| crystal | space group | case | theory | remark | result |
|---|---|---|---|---|---|
| Ni8NbZr7BAs7 | Pm | - | DFT-PBEsol | - | bulk modulus B 183 GPa |
| MoLa3N5 | I4/mcm | - | DFT-r2SCAN | - | shear modulus 67 GPa; E 170 GPa |
| Pt2GaGeSe8 | P2/m | neutral Se vacancy, Se-rich | DFT-r2SCAN | - | E_form 0.30 eV |
| BaIrZn2 | Cmcm | (010) surface | DFT-r2SCAN | - | vacuum work function 1.87 eV |
| chalcopyrite CuBTe2 | - | - | DFT-HSE06 | - | calculated E_g^dir 1.91 eV |
| La2Zr2O7 | Fd-3m | interstitial He | DFT-r2SCAN | - | binding energy for single-He insertion -0.90 eV; relaxation volume of one He interstitial 2.6 Å³; M_tot(host cell + one He atom) − M_tot(host cell) 0.00 μ_B |
| ordered GeTe0.4S1.6 | I-4 | - | DFT-r2SCAN | - | formation enthalpy -0.30 eV/atom |
| GaRh4NbMg4 | Amm2 | - | DFT-r2SCAN | - | crystallographic density D_x 7.10 g/cm³; energy relative to the most stable decomposition products 33 meV atom⁻¹; cohesive energy E_c 4.34 eV/atom; total DOS at the Fermi energy 0.37 per eV per atom |
| Zr6Pb2N5 | R-3m | - | r2SCAN+rVV10 | - | formation enthalpy -1.57 eV/atom |
| CoSiN2 | I-42d | - | DFT-HSE06 | - | calculated E_g^dir 3.48 eV |
| Sn2NaSb2 | C2/m | - | r2SCAN+rVV10 | - | average volume per atom 30.3 Å³ per atom |
| YOs3Be2Al6 | P6/mmm | - | DFT-r2SCAN | - | formation enthalpy -0.40 eV/atom |
| VTaZn2La4O12 | P-1 | - | DFT-r2SCAN | the magnetic order is undecided | magnetization M 0.10 μB/atom |
| Ba6In2Al10O23(O2) | C2 | - | derived from HSE06, and from the study of self-trapping (r2SCAN, with the carrier's self-interaction removed), with any spin-orbit correction | - | calculated band gap (including any spin-orbit correction) minus the self-trapped hole level depth 1.61 eV |
| VTiO4 | C2/m | - | r2SCAN+U+rVV10 | the magnetic order is undecided | largest site-resolved magnetic moment 0.79 μ_B; net magnetization 0.17 T; energy change from FM to the most stable non-FM ordering 0.0 meV per magnetic atom |
| In5Li3O9 | Cm | oxygen vacancy | the study of a defect (r2SCAN, against HSE06's band edges) | - | formation energy of V_O at midgap in the O-poor limit -0.89 eV |